First-principles data

CaCrO3 (Pnma); r²SCAN+U; average volume per atom 10.5 Å³/atom
cesium bismuth bromide (Cs3Bi2Br9) (Cm); r²SCAN+rVV10; net magnetic moment μ 0.00 μB per atom